DFT results

Formula	Symmetry	System	Theory	Remark	E_f [eV]
WC (tungsten carbide)	R3m	neutral native C interstitial (C_{i}), 28-atom supercell, C-rich conditions	rev-vdW-DF2	-	4.5
body-centered cubic lithium	-	neutral native Li interstitial (Li_{i}), pure-element reservoirs, 54-atom supercell	GGA-PBEsol	-	0.6
Si2GeSn	P3m1	neutral Si-on-Ge antisite, 36-atom cell, from the pure elements	GGA-PBE	-	0.1
CdSnCl6	-	neutral Sn-site vacancy (VSn) in a sheet, pure-element reservoirs, 32-atom supercell	GGA-PBE	-	8.5
BaSrNb2O6	Fm-3m	neutral O-site vacancy (VO), pure-element reservoirs, 30-atom supercell	GGA-PBE	-	6.2
In3P2Sb	P3m1	neutral In-site vacancy (VIn) (next to 3 P and 1 Sb), 24-atom supercell under +2% (0001) biaxial strain ({111} of the parent cubic lattice), pure-element chemical potentials	GGA-PBE	doubtful: it includes the strain energy of another functional's geometry	2.0
NiTe2	Pa-3	neutral Ni-on-Te antisite, 24-atom cell, Te-rich	SevenNet-l3i5 (machine-learned potential)	-	2.1
AgGaSn2O6	R3	neutral native Sn interstitial (Sn_{i}), pure-element reservoirs, 40-atom supercell	SevenNet-l3i5 (machine-learned potential)	-	3.6